Computed values

| Compound | Space group | Theory | Result | observed |
|---|---|---|---|---|
| TbBr₃ | #194 | r2SCAN+rVV10 shifted to the HSE06 gap | refractive index at 589 nm (E ⊥ c) 1.79; n_c(589 nm) 1.98 | - |
| C15H14O6 | P21 | r2SCAN+rVV10 shifted to the HSE06 gap | refractive index along the b axis at 589 nm 1.62; RI at 589 nm (vibration direction 26° from a) 1.69; principal refractive index at 589 nm (axis inclined 19° to c) 1.79 | - |
| ScAg₃Y₂Te₆ | #12 | r2SCAN+rVV10 shifted to the HSE06 gap | RI at 589 nm (vibration direction 34° from a) 3.70; principal refractive index at 589 nm (axis inclined 46° to c) 4.16; refractive index along the b axis at 589 nm 4.28 | - |
| AuPdAgO₄ | #74 | r2SCAN shifted to the HSE06 gap | RI at 589 nm (along a) 3.00; refractive index along the b axis at 589 nm 3.50; n_c(589 nm) 3.69 | - |
| Rh₂TeO₆ | #136 | r2SCAN shifted to the HSE06 gap | refractive index at 589 nm (E ⊥ c) 2.60; n_c(589 nm) 2.90 | - |
| RbSrI2Cl | P4/mmm | r2SCAN shifted to the HSE06 gap with spin–orbit coupling | refractive index at 589 nm (E ⊥ c) 1.77; n_c(589 nm) 1.72 | - |
| Fr2PoBr4Cl2 | I4/mmm | r2SCAN shifted to the HSE06 gap with spin–orbit coupling | refractive index at 589 nm (E ⊥ c) 2.42; n_c(589 nm) 2.14 | - |
| Ba₂B₅O₁₀H | #14 | r2SCAN shifted to the HSE06 gap | refractive index along the b axis at 589 nm 1.62; refractive index at 589 nm nearly normal to the bc plane 1.66; principal refractive index at 589 nm (axis inclined 7° to c) 1.67 | - |
| NiTlCsBr₄ | #11 | r2SCAN+U+rVV10 shifted to the HSE06 gap | refractive index along the b axis at 589 nm 1.96; RI at 589 nm (vibration direction 34° from a) 1.97; principal refractive index at 589 nm (axis inclined 46° to c) 2.04 | - |
| Cu₂(NO₃)₄·5H₂O | #15 | r2SCAN+rVV10 shifted to the HSE06 gap | RI at 589 nm (vibration direction 65° from a) 1.46; refractive index along the b axis at 589 nm 1.68; principal refractive index at 589 nm (axis inclined 21° to c) 1.75 | - |
| C₁₀H₉ClN₄S | #2 | r2SCAN+rVV10 shifted to the HSE06 gap | RI at 589 nm (vibration direction 52° from a) 1.58; refractive index at 589 nm in a direction 28° from the b axis 1.97; principal refractive index at 589 nm (axis inclined 37° to c) 2.28 | - |
| MoCaO₄ | #141 | r2SCAN shifted to the HSE06 gap | refractive index at 589 nm (E ⊥ c) 1.93; n_c(589 nm) 2.04 | MoCaO4 (I41/a): refractive index 1.989 (at 587.56 nm, along c, 292.65 K); MoCaO4 (powellite, I41/a): refractive index 1.967 (at 589 nm, in the basal plane) |
| Fe3Pu(BO3)4 | C2 | r2SCAN+U shifted to the HSE06 gap | RI at 589 nm (vibration direction 3° from a) 1.97; refractive index along the b axis at 589 nm 2.14; 589 nm index of refraction with vibration direction nearly normal to (001) 2.14 | - |
| PdK₂Cl₄ | #123 | r2SCAN+rVV10 shifted to the HSE06 gap | refractive index at 589 nm (E ⊥ c) 1.84; n_c(589 nm) 1.61 | refractive index 1.71 (at 589 nm, in the basal plane), refractive index 1.523 (at 589 nm, along c) |
| GdCeCl₃ | #12 | r2SCAN+U shifted to the HSE06 gap | refractive index at 589 nm nearly normal to the bc plane 1.70; principal refractive index at 589 nm (axis inclined 9° to c) 2.12; refractive index at 589 nm in a direction 5° from the b axis 3.12 | - |
| MnCoO₄ | #12 | r2SCAN+U+rVV10 shifted to the HSE06 gap | refractive index n at 589 nm for polarisation normal to (100) 2.46; n_c(589 nm) 3.14; refractive index along the b axis at 589 nm 3.15 | - |
| Mn₂BaP₂ | #139 | r2SCAN shifted to the HSE06 gap | refractive index at 589 nm (E ⊥ c) 3.64; n_c(589 nm) 3.79 | - |
| HfSeS | #11 | r2SCAN+rVV10 shifted to the HSE06 gap | n_c(589 nm) 3.05; RI at 589 nm (along a) 3.75; refractive index along the b axis at 589 nm 3.82 | - |
| FrTaCl6 | C2/c | r2SCAN+rVV10 shifted to the HSE06 gap | 589 nm index of refraction with vibration direction nearly normal to (001) 1.99; refractive index along the b axis at 589 nm 2.00; RI at 589 nm (vibration direction 8° from a) 2.00 | - |
| RhCaRbCl₆ | #149 | r2SCAN+rVV10 shifted to the HSE06 gap | refractive index at 589 nm (E ⊥ c) 1.79; n_c(589 nm) 1.78 | - |
| HgAtF | P-1 | r2SCAN+rVV10 shifted to the HSE06 gap | refractive index along the b axis at 589 nm 1.99; principal refractive index at 589 nm (axis inclined 12° to c) 2.53; RI at 589 nm (vibration direction 20° from a) 3.12 | - |
| ErSrRbBr₆ | #163 | r2SCAN+rVV10 shifted to the HSE06 gap | refractive index at 589 nm (E ⊥ c) 1.74; n_c(589 nm) 1.73 | - |
| HgNO2 | P21/c | r2SCAN+rVV10 shifted to the HSE06 gap | principal refractive index at 589 nm (axis inclined 30° to c) 1.87; refractive index along the b axis at 589 nm 2.32; RI at 589 nm (vibration direction 48° from a) 2.37 | - |
| GaGe₄V₂₀S₄₀ | #82 | r2SCAN shifted to the HSE06 gap | refractive index at 589 nm (E ⊥ c) 3.36; n_c(589 nm) 3.34 | - |
| AlAg₂CaF₈ | #10 | r2SCAN shifted to the HSE06 gap | refractive index along the b axis at 589 nm 0.86; RI at 589 nm (vibration direction 29° from a) 1.49; principal refractive index at 589 nm (axis inclined 33° to c) 1.69 | - |
| K3TlCe2S6 | C2/m | r2SCAN+rVV10 shifted to the HSE06 gap | principal refractive index at 589 nm (axis inclined 30° to c) 2.33; refractive index along the b axis at 589 nm 2.69; RI at 589 nm (vibration direction 43° from a) 2.98 | - |
| V₄Y₃SmO₁₆ | #21 | r2SCAN shifted to the HSE06 gap | RI at 589 nm (along a) 2.19; refractive index along the b axis at 589 nm 2.01; n_c(589 nm) 2.01 | - |
| BiMgSe2I | C2/m | r2SCAN+rVV10 shifted to the HSE06 gap | principal refractive index at 589 nm (axis inclined 36° to c) 3.00; RI at 589 nm (vibration direction 38° from a) 3.40; refractive index along the b axis at 589 nm 3.41 | - |
| LiNbO3-type TiZnO₃ | #161 | r2SCAN shifted to the HSE06 gap | refractive index at 589 nm (E ⊥ c) 2.33; n_c(589 nm) 2.21 | - |
| GaFeCs₂S₄ | #5 | r2SCAN+rVV10 shifted to the HSE06 gap | refractive index along the b axis at 589 nm 2.04; refractive index n at 589 nm for polarisation normal to (100) 2.04; n_c(589 nm) 2.27 | - |
| CaBiO2F | P21/m | r2SCAN shifted to the HSE06 gap | principal refractive index at 589 nm (axis inclined 56° to c) 1.95; RI at 589 nm (vibration direction 28° from a) 2.06; refractive index along the b axis at 589 nm 2.07 | - |
| ZnScCrO4 | Imma | r2SCAN+U shifted to the HSE06 gap | RI at 589 nm (along a) 2.05; refractive index along the b axis at 589 nm 2.05; n_c(589 nm) 2.04 | - |